{"formula": "Br atom loss from gaseous IrBr3 to form IrBr2", "xc": "PBE0-D3(BJ)//ωB97X-D3(BJ)", "remark": "not checked against measurements", "BDE at 0 K [eV]": 2.16}
{"formula": "loss of one Te atom from Te(SH) to give SH in the gas phase", "xc": "ωB97M-V//ωB97X-D3(BJ)", "remark": "not checked against measurements", "BDE at 0 K [eV]": 2.27}
{"formula": "Br atom loss from gaseous GaBr3(CO) to form GaBr2(CO)", "xc": "B2GP-PLYP-D3(BJ)//ωB97X-D3(BJ)", "remark": "not checked against measurements", "BDE at 0 K [eV]": 3.62}
{"formula": "I atom loss from gaseous SiOI2 to form SiOI", "xc": "PBE0-D3(BJ)//ωB97X-D3(BJ)", "remark": "not checked against measurements", "BDE at 0 K [eV]": 2.72}
{"formula": "gas-phase dissociation Hf(NEt2) → Hf + NEt2", "xc": "CCSD(T)//ωB97X-D3(BJ)", "remark": "not checked against measurements; an atom's spin-orbit lowering may be too small", "BDE at 0 K [eV]": 3.99}
{"formula": "the gas-phase dissociation Ta(NtBu)(OH)2 → Ta(OH)2 + NtBu", "xc": "B2GP-PLYP-D3(BJ)//ωB97X-D3(BJ)", "remark": "not checked against measurements; a ground state's spin is unsure; spin-contaminated", "BDE at 0 K [eV]": 6.01}
{"formula": "gas-phase dissociation MoF5(SMe) → MoF4(SMe) + F", "xc": "ωB97M-V//ωB97X-D3(BJ)", "remark": "not checked against measurements", "BDE at 0 K [eV]": 2.89}
{"formula": "O atom loss from gaseous WO(NH2) to form W(NH2)", "xc": "PBE0-D3(BJ)//ωB97X-D3(BJ)", "remark": "not checked against measurements; a ground state's spin is unsure", "BDE at 0 K [eV]": 7.43}
{"formula": "the gas-phase dissociation SnH3(NEt2) → SnH3 + NEt2", "xc": "ωB97M-V//ωB97X-D3(BJ)", "remark": "not checked against measurements", "BDE at 0 K [eV]": 2.49}
{"formula": "gas-phase dissociation WOF4(OMe2) → WOF3(OMe2) + F", "xc": "ωB97M-V//ωB97X-D3(BJ)", "remark": "not checked against measurements", "BDE at 0 K [eV]": 5.05}
{"formula": "gas-phase dissociation AsMe2(NCO) → AsMe2 + NCO", "xc": "ωB97M-V//ωB97X-D3(BJ)", "remark": "not checked against measurements", "BDE at 0 K [eV]": 3.48}
{"formula": "the gas-phase dissociation GaCl3(CO) → GaCl3 + CO", "xc": "PBE0-D3(BJ)//ωB97X-D3(BJ)", "remark": "not checked against measurements", "BDE at 0 K [eV]": 0.34}
{"formula": "F atom loss from gaseous HfF4 to form HfF3", "xc": "r2SCAN-D4//ωB97X-D3(BJ)", "remark": "not checked against measurements", "BDE at 0 K [eV]": 6.90}
{"formula": "the gas-phase dissociation FeCl(CO)4 → FeCl(CO)3 + CO", "xc": "PBE0-D3(BJ)//ωB97X-D3(BJ)", "remark": "not checked against measurements; a ground state's spin is unsure", "BDE at 0 K [eV]": 1.04}
{"formula": "F atom loss from gaseous IrF2Cl2 to form IrFCl2", "xc": "PBE0-D3(BJ)//ωB97X-D3(BJ)", "remark": "not checked against measurements", "BDE at 0 K [eV]": 3.37}
{"formula": "F atom loss from gaseous AgF2 to form AgF", "xc": "r2SCAN-D4//ωB97X-D3(BJ)", "remark": "not checked against measurements", "BDE at 0 K [eV]": 2.45}